DFT results

B substituting for Si at the Σ3 (112)[1-10] symmetric tilt grain boundary in diamond-cubic Si, charge 0, one solute atom per 1.45 nm² by HSE06 (remark: not checked against measurements; its zero is rough, as the thin grains aren't like the bulk; a carrier is delocalized, so it depends on the cell's size) → min E_seg vs. substitutional solute in bulk Si (E_seg < 0: segregation favored) -0.21 eV